Calculated properties

Within DFT-LDA, zinc blende Al0.83Sc0.17N with Y on 16.7% of the cation sites (stress-free, one quasi-random Al32Sc8Y8N48 cell) (remark: not checked against measurements) is found to have a unit-cell dimension a of 4.557 angstrom.
the gas-phase reaction TiEt(NMe2)3 → Ti(NMe2)3 + Et was studied in PBE0-D3(BJ), where its interatomic distance from titanium to the carbon atom of the leaving ligand in the reactant equals 2.112 angstrom, its Σ(Wiberg-Mayer bond orders) to the leaving ligand equals 0.77, its relaxed force constant of the cleaved bond, before cleavage equals 172 N/m, its QTAIM charge of the leaving ligand in the reactant equals -0.53 e and its electronic dissociation energy to unrelaxed fragments equals 306 kJ/mol.
Within RPBE on r2SCAN geometries, cobalt impurity atoms dissolved in RuTi in Pm-3m (rich limits set by the pure elements or spontaneous vacancies, ignoring other compounds) (remark: the same calculation in r2SCAN missed its lab check; this route is in doubt) is found to have an equilibrium activation energy Q for diffusion via Ru vacancies in the Ru-rich limit, measured from its lowest-energy site of 6.63 eV, a Q (V_Ti mechanism, equilibrium, Ru-rich, from the most stable site) of 4.58 eV, a Q (V_Ru mechanism, equilibrium, Ti-rich, from the most stable site) of 4.82 eV and an equilibrium activation energy Q for diffusion via Ti vacancies in the Ti-rich limit, measured from its lowest-energy site of 8.70 eV.
An F atom (bonded to Ge; accepting an H bond from O; one of 4 alike) of intact adsorbed GeF4 on hydroxyl-covered (0001) face of alpha-Al2O3 bearing 15.3 bridged OH groups per square nanometre (coverage 0.73 per nm²) was studied in PBEsol ΔSCF on r2SCAN+rVV10 geometries (remark: its lab check passed, but had no case like this), where its binding energy E_b of the fluorine 1s level with respect to the vacuum level of the surface without adsorbates (calibrated to one measured line) equals 689.98 eV.